Ti4NbMo3Fe4 [P2/m], at p = 4 GPa by DFT-PBEsol → V/N 14 Å³/atom
Zr4Au [C2/m] by DFT-PBEsol → ΔEf -0.2 eV/atom
AsInS2 [R3m] by DFT-HSE06 → calculated E_gap 1.1 eV
Cr4ZrSe8 [P-3m1], (0001) in-plane biaxial strain of +2.25% by DFT-HSE06 → calculated E_gap 0.0 eV